Simulation summary

formula	symmetry	system	theory	remark	substitution energy [eV]
Ag3BiSe4	Pmn21	Cl substituting for Se (site 1 of 3), 1 in 16	r2SCAN+SOC	doubtful: it includes the strain energy of another functional's geometry	-1.41